Calculated properties

SnZr4C2S [P-6m2]
functional: DFT (r2SCAN)
bulk modulus: 151 GPa

V3Ba2F12 [P-1]
functional: r2SCAN+U
bulk modulus: 57 GPa

Pt2MoGeSi2 [Pmc21]
functional: DFT (r2SCAN)
bulk modulus: 198 GPa

Ag2MnInSe4 [I-4]
functional: r2SCAN+rVV10
bulk modulus: 55 GPa

U2AsN2 [P-3m1]
functional: DFT (r2SCAN)
bulk modulus: 132 GPa

SnZn2Rh3 [P4/mmm]
functional: DFT (r2SCAN)
bulk modulus: 188 GPa

PdSr2Si2 [C2/m]
functional: DFT (r2SCAN)
bulk modulus: 54 GPa

AgO2F [P21]
functional: r2SCAN+rVV10
bulk modulus: 34 GPa

NbMgSc [P4/nmm]
functional: DFT (r2SCAN)
bulk modulus: 66 GPa

iron monostannide [C2/m]
functional: DFT (r2SCAN)
bulk modulus: 86 GPa

Zn2Ni5Ta [I4/mmm]
functional: DFT (r2SCAN)
bulk modulus: 200 GPa

C23H28NO3P [P1]
functional: r2SCAN+rVV10
bulk modulus: 12 GPa

Ta5Mo [P4/mmm]
functional: DFT (r2SCAN)
bulk modulus: 213 GPa

Sn2AgCoSc2 [P3m1]
functional: DFT (r2SCAN)
bulk modulus: 82 GPa

MnSbO4 [Pbcn]
functional: r2SCAN+U
bulk modulus: 168 GPa

PdRhCaP2 [I-4m2]
functional: DFT (r2SCAN)
bulk modulus: 136 GPa

Ga6NiMg [R-3m]
functional: DFT (r2SCAN)
bulk modulus: 68 GPa

RbCrP2Se3S4 [C2]
functional: r2SCAN+rVV10
bulk modulus: 23 GPa

Ti2Zn5Al [Pbam]
functional: DFT (r2SCAN)
bulk modulus: 115 GPa

Rb2Ga2P2S9 [Pmn21]
functional: r2SCAN+rVV10
bulk modulus: 18 GPa

TaTiO4 [Pc]
functional: r2SCAN+U
bulk modulus: 206 GPa

C15 Ir2La
functional: DFT (r2SCAN)
bulk modulus: 187 GPa

WSrBa2O6 [C2/m]
functional: DFT (r2SCAN)
bulk modulus: 114 GPa

Pt6NiV [P4/mmm]
functional: DFT (r2SCAN)
bulk modulus: 243 GPa